- Ge3Si (Cm): PBEsol volume 22.1 Å³ per atom
- monoclinic In3Ga2P3As2 (Cm), neutral As vacancy (next to 1 Ga and 3 In), 30-atom cell, μ_i = μ_i(pure element): PET-OMat-S+D3(BJ) (machine-learned potential) formation energy 1.63 eV
- Ga6TeSe5, two-dimensional (2D) nanosheet: PBE mean distance to the nearest neighbour 2.494 Å, height between the outermost atoms 5.249 Å, lattice constant a 3.879 Å, lattice constant b 22.79 Å, mean distance from Te to its 3 nearest neighbours 2.683 Å, mean distance from Se to its 3 nearest neighbours 2.513 Å
- EuGe2-type calcium disilicide: AM05 density of states within about 0.4 eV of the Fermi level 0.208 states/eV per atom